luzonite-type Ga3AlAs4, Cu(Al), alloy with ordered site occupancies by DD-RSH-CAM (remark: less sure for a partly filled d or f shell; this method missed its lab check) => ε(0/−1) − Ev 0.01 eV, Ec − ε(0/−1) 1.88 eV, ε(−1/−2) − Ev 1.12 eV, Ec − ε(−1/−2) 0.77 eV
a-In–Ga–Zn–O with cation ratio In:Ga:Zn = 1:4:1, 48 Ga atoms, defect-free, melt-quenched sample 8 by r2SCAN with semicore states (remark: such values missed their lab check; a learned potential made the glass) => mean abs(C_Q) of Ga-71 over all sites 17.8 MHz, mean absolute ⁷¹Ga quadrupolar coupling constant C_Q over the 30 sites coordinated by 4 O atoms 17.1 MHz, mean absolute ⁷¹Ga quadrupolar coupling constant C_Q over the 14 sites coordinated by 5 O atoms 17.5 MHz, mean absolute ⁷¹Ga quadrupolar coupling constant C_Q over the 4 sites coordinated by 6 O atoms 24.4 MHz
bare Mo(110), surface Mo atom (bonded to 10 Mo, and to Br of the adsorbate; level with the adsorbate-free surface's top heavy atom; one of 4 alike) beside reacted TiBr4 (split into Br2Ti (on Mo) and 2 × Br (on Mo)), coverage 0.89 per nm² by r2SCAN on r2SCAN+rVV10 geometries (remark: other products may be lower) => Bader effective charge of molybdenum in the ground state 0.10 e, atoms-in-molecules (AIM) charge on Mo with the core vacancy present and its charge counted -0.34 e
amorphous In-Ga-O with In:Ga = 1:1, O atom (neighbours Ga at 1.81 Å (which has 4 O), In at 2.07 Å (6 O), In at 2.17 Å (5 O)), defect-free, melt-quenched sample 5 by DFT-r2SCAN (remark: not checked against measurements; a learned potential made the glass) => initial-state ΔBE(O 1s) vs. the O mean in the defect-free film -0.41 eV
Ga7AlAs8 (F-43m, No. 216), W(Al), alloy with ordered site occupancies by DFT-HSE06 (remark: spin-orbit coupling matters here, and is left out; less sure for a partly filled d or f shell; a charge may not be stable) => ε(0/−1) − Ev 1.39 eV, Ec − ε(0/−1) 0.09 eV
a-In–Ga–Zn–O with cation ratio In:Ga:Zn = 2:3:1, O atom (bonded to 1 Ga and 2 Zn; to 1 In, 1 Ga and 2 Zn without the defect; 3.07 Å from the defect) at an O vacancy (charge +2; the missing O was bonded to 2 In and 2 Zn; nearest metals In at 1.8 Å, Zn at 2.0 Å, Zn at 2.3 Å, In at 3.0 Å and Ga at 3.3 Å) by DFT-r2SCAN (remark: such values missed their lab check; a learned potential made the glass) => C_Q (e²qQ/h) of ¹⁷O 3.71 MHz, asymmetry parameter η of the electric field gradient tensor 0.58
amorphous Ga-Zn-O with Ga:Zn = 2:1, Ga atom (neighbours O at 1.87, 1.90, 1.92, 1.95 and 2.09 Å; nearest metal Ga at 2.94 Å; 2.3 Å from the defect) at interstitial H (charge +1; as a hydroxyl; nearest metals Ga at 2.3 Å, Zn at 2.5 Å, Zn at 2.5 Å, Ga at 2.9 Å and Ga at 3.1 Å) by HSE06 ΔSCF on r2SCAN geometries (remark: not checked against measurements; a learned potential made the glass; without the cell's charged background, about 0.2 eV higher per unit of positive charge) => Ga 2p core-level binding energy shift relative to the Ga average in the defect-free film 0.19 eV
gaseous Co(C15H23Si2)2 (C15H23Si2 has SMILES C[Si](C)(C)c1cc([Si](C)(C)C)[c-]2ccccc12), corresponding to the crystal of space group P21/c with a primitive cell of 4 formula units by r2SCAN on an unrelaxed geometry taken from a crystal => E(S = 3/2) − E(S = 1/2) 79 kJ mol⁻¹, E(S = 5/2) − E(S = 1/2) 389 kJ mol⁻¹
monoclinic Hf0.5Zr0.5O2 (P21/c) alloyed with La and Ta at 6.25% and 6.25% of the metal sites, respectively, Hf14Zr14La2Ta2O64 SQS supercell, one configuration, matched to the polar phase's (001) plane at +2% biaxial strain, own lowest-energy orientation by DFT-PBEsol (remark: not checked against measurements) => shortest lattice parameter of the pseudocubic cell 5.161 angstrom, intermediate pseudocubic lattice constant 5.173 angstrom, largest pseudocubic lattice parameter 5.368 angstrom
β-Si3N4(10-10) surface terminated with 4.5 NH2 and 4.5 NH per nm², band of the wag of NH2 bonded to Si (one mode per cell) at the reacting site after the step N-H* + SiMe3(NMe2) → N-SiMe3* + HNMe2, cell area 1.3 nm² by HSE06-D3(BJ) (remark: not checked against measurements; the product may have lower forms; less sure, as it couples to atoms that were held) => integrated IR absorption intensity per cell, polarised along the surface normal 30 km/mol
gas-phase dissociative ionization e⁻ + Pt(CO)3(NMe3) → Pt(CO)2(NMe3)⁺ + CO + 2 e⁻ by ωB97M-V//ωB97X-D3(BJ) (remark: not checked against measurements; far from the other functionals) => thermodynamic energy threshold E_thr at 0 K 7.71 eV
aqueous conversion of [CeCl2(OH)(H2O)4]⁺ (pentagonal bipyramidal, singlet) to [CeCl2(OH)(H2O)3]⁺ (octahedral, singlet), balanced with H2O(l) by ωB97M-V/SMD//B3LYP-D4 with no outer waters (remark: not checked against measurements) => ΔG°(25 °C) 18.6 kJ mol⁻¹
gas-phase reaction CoCp(CO)2 + SiCl(OSiH3)3 → CoCl(CO)2 + Si(OSiH3)3(cyclo[CHCHCHCHCH]), second reactant: a molecular model of a chloride; surface modeled: silica by transition-state theory with Eckart tunneling on r2SCAN-D4//ωB97X-D3(BJ) (remark: not checked against measurements; needs a change of spin, so may be far slower; another path, which needs no crossing of spins, may set the rate) => base-10 logarithm of the bimolecular rate constant in cm³ molecule⁻¹ s⁻¹ for the triplet path at 100 °C in the high-pressure limit -42.0, base-10 logarithm of the bimolecular rate constant in cm³ molecule⁻¹ s⁻¹ for the triplet path at 200 °C in the high-pressure limit -36.5, base-10 logarithm of the bimolecular rate constant in cm³ molecule⁻¹ s⁻¹ for the triplet path at 300 °C in the high-pressure limit -32.9, base-10 logarithm of the bimolecular rate constant in cm³ molecule⁻¹ s⁻¹ for the triplet path at 400 °C in the high-pressure limit -30.3
a-In–Ga–Zn–O with cation ratio In:Ga:Zn = 1:1:2, O atom (neighbours Ga at 1.91 Å (which has 4 O), Ga at 1.94 Å (4 O), Zn at 1.95 Å (4 O)), sample 6, generated by quenching, no defect introduced, smeared by 1 eV, energy axis anchored to the peak position measured for ZnO by LAK with a full core hole on r2SCAN geometries (remark: not checked against measurements; a learned potential made the glass) => absolute height of the 1st of 2 peaks in the oxygen K-edge absorption spectrum 1.18 Mb, O K-edge XAS intensity at the top of peak 2 of 2 (as a cross section) 0.48 Mb
clean (10-10)-oriented AlN surface, Cl atom (in Cl2HSi; bonded to Si) of reacted SiHCl3 (split into Cl2HSi (on Al and N) and Cl (on Al)), surface concentration Γ = 1.08 nm⁻² by r2SCAN ΔSCF on r2SCAN+rVV10 geometries (remark: its lab check passed, but had no case like this; other products may be lower) => Cl 2p3/2 core-level binding energy (CLBE, from the surface's pre-adsorption vacuum level, aligned to one measured peak) 204.82 eV
(101) face of α-cristobalite (SiO2) bearing 4.9 single silanols (≡Si–OH) per square nanometre, reaction O-In(NMe2)2* + NH3 → O-In(NH2)(NMe2)* + HNMe2 (co-reactant's ligand exchange; following O-H* + In(NMe2)3 → O-In(NMe2)2* + HNMe2; the grafted In is bonded to one O and one OH of the surface), 1.63 nm² supercell by r2SCAN+rVV10 (remark: not checked against measurements; the starting surface has a lower form) => initial-state adsorption energy ΔE_ads (negative if energetically favourable) -0.89 eV, final-state energy with the by-product desorbed, referenced to the isolated reactants 0.72 eV, E_rxn at the preferred site among those considered (non-interacting reactants to non-interacting products) -0.01 eV, relative energy of the adsorbed product state before desorption (separated reactants = 0) -0.58 eV, volatile by-product desorption energy 1.30 eV